HfZr2PdNiCuAl3 [Pm] by r²SCAN -> density 7.481 g/cm³, mean distance to the nearest neighbour 2.591 Å, lattice constant a 6.614 Å, lattice constant b 3.910 Å, lattice constant c 6.622 Å, β of the conventional cell 119.6 °